Computed values

r2SCAN on HSE06 geometries gives a Pb dopant on a Ga site in beta-gallium oxide (charge 0, spin 1/2, on the Ga site with 6 O at a mean 2.00 Å, about Cs symmetry, nucleus: Ga with 4 O at 1.81 to 1.85 Å, 3.44 Å from the atom with the most spin, mean of 2 alike) (remark: this charge is never the stable one) a ⁶⁹Ga nuclear quadrupole coupling eQV_zz/h of 22.2 MHz and a Voronoi spin population of the atom of 0.005 electrons.
PBEsol on HSE06 geometries gives a pair made of a Li dopant on a Ga site and interstitial F in wurtzite gallium nitride [P6$_{3}$mc] (charge -2, spin 1/2, about Cs symmetry, nucleus: Ga with 4 N at 1.88 to 1.97 Å, 1.88 Å from the atom with the most spin) a ⁶⁹Ga nuclear quadrupole coupling eQV_zz/h of 19.5 MHz and a Voronoi spin population of the atom of 0.001 electrons.